At the r²SCAN level, a pair made of a Sc atom occupying a Hf lattice site and the H interstitial in hafnium zirconate (space group Pc) (polar orthorhombic phase, Hf and Zr in alternate (001) planes, charge -2, C1 symmetry, local vibrational mode: the 3rd highest of 3) shows a kinetic energy distribution (KED) fraction for the H atom in the defect of 0.90, a fractional contribution to the kinetic energy of the mode from one oxygen atom located 2.18 Å from the defect hydrogen of 0.04 and a fractional contribution to the kinetic energy of the mode from one oxygen atom located 2.29 Å from the defect hydrogen of 0.02.
According to r²SCAN, Al on Zn's site next to interstitial O in InGaZnO4 (space group P2/m) (Ga and Zn ordered in rows, charge +1, C1 symmetry, local vibrational mode: the 2nd highest of 4, an asymmetric Ga-O-Al stretch) (remark: may lie within the host's longitudinal optical band) has a kinetic energy distribution (KED) fraction for the O atom in the defect of 0.38, a proportion of the vibrational mode's kinetic energy carried by an O neighbour 1.82 Å away from the Al of the defect (greater share of 2 such neighbours) of 0.28, a kinetic energy distribution (KED) fraction for the Al atom in the defect of 0.07, a kinetic energy distribution (KED) fraction for the more weakly contributing of 2 O atoms located 1.82 Å from the defect Al of 0.05, a fractional contribution to the kinetic energy of the mode from one oxygen atom located 1.86 Å from the defect aluminum of 0.02 and a fraction of the mode's kinetic energy on a Ga atom 1.87 Å from the defect's O atom of 0.02.
According to r²SCAN, a Si atom occupying a Hf lattice site in monoclinic hafnium dioxide (charge -1, C1 symmetry, local vibrational mode: the 2nd highest of 2, mainly a stretch of O-Si) (remark: may lie within the host's longitudinal optical band) has a fractional contribution to the kinetic energy of the mode from one oxygen atom located 1.67 Å from the defect silicon of 0.62 and a kinetic energy distribution (KED) fraction for the Si atom in the defect of 0.20.
According to r²SCAN, Be on Ga's site next to O on N's site in wurtzite GaN (space group P63mc) (charge 0, C3v symmetry, local vibrational mode: the highest of 4, 2-fold degenerate) (remark: may lie within the host's longitudinal optical band) has a kinetic energy distribution (KED) fraction for the Be atom in the defect of 0.38, a proportion of the vibrational mode's kinetic energy carried by an N neighbour 1.73 Å away from the Be of the defect (greater share of 2 such neighbours) of 0.09, a kinetic energy distribution (KED) fraction for the more weakly contributing of 2 N atoms located 1.73 Å from the defect Be of 0.09 and a fractional contribution to the kinetic energy of the mode from one nitrogen atom located 1.74 Å from the defect beryllium of 0.08.
At the r²SCAN level, a pair made of a C atom occupying an Al lattice site and a Si atom occupying an Al lattice site in α-aluminium oxide (charge 0, C3 symmetry, local vibrational mode: the only one) shows a kinetic energy distribution (KED) fraction for the C atom in the defect of 0.75, a fractional contribution to the kinetic energy of the mode from one oxygen atom located 1.50 Å from the defect carbon of 0.07, a proportion of the vibrational mode's kinetic energy carried by an O neighbour 1.51 Å away from the C of the defect (greater share of 2 such neighbours) of 0.07, a kinetic energy distribution (KED) fraction for the more weakly contributing of 2 O atoms located 1.51 Å from the defect C of 0.07 and an angle of the mode eigenvector to the crystallographic c axis at the defect's carbon atom of 1 deg.
At the r²SCAN level, a pair made of a C atom occupying a Si lattice site and a C atom occupying a Si lattice site in β-trisilicon tetranitride (charge -2, Cs symmetry, local vibrational mode: the 3rd highest of 3 found about its light atoms, in a phonon gap) (remark: further local modes may be missing; may lie within the host's longitudinal optical band) shows a KE(C)/KE(mode) for one of the defect's two C atoms of 0.10, a fractional contribution to the mode's kinetic energy from the defect's other carbon atom of 0.10, a fraction of the mode's kinetic energy on a nearby Si atom (largest contribution among 3 such atoms) of 0.10, a proportion of the vibrational mode's kinetic energy carried by an N neighbour 1.47 Å away from the C of the defect (greater share of 2 such neighbours) of 0.08, a kinetic energy distribution (KED) fraction for the more weakly contributing of 2 N atoms located 1.47 Å from the defect C of 0.08 and a mode kinetic energy fraction on the 2nd-largest contributor of 3 nearby Si atoms of 0.07.
At the r²SCAN level, interstitial N in 4H-SiC (space group P63mc) (4H polytype, charge 0, Cs symmetry, local vibrational mode: the 2nd highest of 4, mostly of atoms other than the defect's N) shows a fraction of the mode's kinetic energy on a C atom 1.38 Å from the defect's N atom of 0.75, a modal KE fraction (nearby Si, higher value of 2) of 0.10, a squared amplitude of the normalized mass-weighted eigenvector on a nearby Si atom (smaller value of 2 such atoms) of 0.10 and a kinetic energy distribution (KED) fraction for the N atom in the defect of 0.02.
At the r²SCAN level, a pair made of a vacancy on the O sublattice and the H interstitial in rhombohedral lanthanum aluminum oxide (charge +1, C2 symmetry, local vibrational mode: the highest of 3) (remark: the H fills the vacancy) shows a kinetic energy distribution (KED) fraction for the H atom in the defect of 0.94 and an angle of the mode eigenvector to the crystallographic c axis at the defect's hydrogen atom of 52 deg.
At the r²SCAN level, a pair made of the H interstitial and a native O interstitial in low quartz (silicon dioxide) (charge 0, C1 symmetry, local vibrational mode: the 2nd highest of 2, a bend or wag of H across its bond to O, in a phonon gap) shows a kinetic energy distribution (KED) fraction for the H atom in the defect of 0.79, a kinetic energy fraction of the mode localized on an O atom near the defect of 0.07, a kinetic energy distribution (KED) fraction for the O atom in the defect of 0.03 and an angle of the mode eigenvector to the crystallographic c axis at the defect's hydrogen atom of 46 deg.
According to r²SCAN, a C atom occupying an O lattice site in beta-gallia (charge -1, at a 3-fold site of O, Cs symmetry, local vibrational mode: the 2nd highest of 2) has a kinetic energy distribution (KED) fraction for the C atom in the defect of 0.88, a mode KE fraction on one Ga at 1.87 Å from defect C (higher of 2 values) of 0.04 and a mode KE fraction on one Ga at 1.87 Å from defect C (lower of 2 values) of 0.04.
At the r²SCAN level, a pair made of a vacancy on the O sublattice and the H interstitial in B1 magnesia (charge +1, Oh symmetry, local vibrational mode: the only one, 3-fold degenerate) (remark: the H fills the vacancy) shows a kinetic energy distribution (KED) fraction for the H atom in the defect of 0.95.
According to r²SCAN, interstitial H next to interstitial O in bixbyite In2O3 (space group Ia-3) (charge -1, C3 symmetry, local vibrational mode: the 2nd highest of 5, a bend or wag of H across its bond to O, 2-fold degenerate) has a kinetic energy distribution (KED) fraction for the H atom in the defect of 0.94 and a kinetic energy distribution (KED) fraction for the O atom in the defect of 0.03.